DFT results

Te substituting for Sb in famatinite Cu3SbS4 (I-42m) (1 in 4) was studied in HSE, where its energy of substitution equals 1.85 eV.